At the HSE12s level, the (10-10) surface of Mo2PtC in P-3m1 (5.0 Å film) shows a workfunction of 4.31 eV.

According to optPBE-vdW, a (101̄0)-oriented film of Nb₆CN₂ (~9 Å thick, indexed on the ordered crystal's axes, outermost Nb replaced by W) has a workfunction of 4.64 eV.

At the DFT (LDA) level, Se substituting for P (site 2 of 4) in a sheet of SiP2 (1 in 32) (remark: doubtful) shows a workfunction of 4.35 eV.

According to DFT (r2SCAN), a (101̄0) slab of hexagonal Hf₃Co₂Au₃ intermetallic in P6̄2m, no. 189 (slab thickness = 6.0 Å) has a workfunction of 3.97 eV.

According to r²SCAN+D3(BJ)-ATM, cubic ordered SrMg₀.₅Zn₀.₅(110) surface in Fm3̄m, no. 225 (slab thickness = 8.4 Å) has a workfunction of 2.89 eV.

At the HISS level, a (100)-oriented film of YIr₂P₂ (yttrium iridium phosphide) (~8 Å thick, indexed on the ordered crystal's axes) shows a workfunction of 4.33 eV.

According to AM05, the (110) surface of ZrTa3Ga2 in Fmm2 (8.9 Å film) has a workfunction of 3.75 eV.

At the EV93 level, a (112̄0) slab of hexagonal La₂RhAs₂ (lanthanum rhodium arsenide) in P6₃/mmc, no. 194 (slab thickness = 6.4 Å) shows a workfunction of 3.06 eV.

According to DFT (r2SCAN), a (001) slab of orthorhombic Cr₆Rh₅Pt intermetallic in Immm, no. 71 (slab thickness = 11.2 Å) (remark: doubtful) has a workfunction of 4.60 eV.

At the hybrid DFT (HSE06) level, a (100) slab of tetragonal ZrAl₂Si (zirconium aluminum silicide) in I4/mmm, no. 139 (slab thickness = 3.8 Å) (remark: doubtful) shows a workfunction of 4.42 eV.

According to DFT (r2SCAN), a (110) slab of cubic HgSnBi₂ intermetallic in Fm3̄m, no. 225 (slab thickness = 10.8 Å) (remark: doubtful) has a workfunction of 4.11 eV.

At the DFT-PBEsol level, a (100) slab of tetragonal V₅GaAl₂ intermetallic in I4/mmm, no. 139 (slab thickness = 5.5 Å) shows a workfunction of 4.53 eV.

At the HSE03 level, a (010)-oriented film of Sc₃Sb₂Te (roughly 12 Å in thickness, a {110} face of the cubic parent, outermost antimony substituted with niobium) shows a workfunction of 3.59 eV.

At the DFT (r2SCAN) level, a (112̄0) slab of rhombohedral Mn₂FeCo intermetallic in R3m, no. 160 (slab thickness = 3.6 Å) (remark: doubtful) shows a workfunction of 3.71 eV.

According to DFT (r2SCAN), a (110)-oriented film of Ta₂AuAl intermetallic (approximately 8 Å thick, with Sn on the outermost Al sites) has a workfunction of 4.45 eV.

According to r²SCAN+SOC, a (110) slab of tetragonal AuAg₅ intermetallic in P4/mmm, no. 123 (slab thickness = 6.1 Å) has a workfunction of 4.39 eV.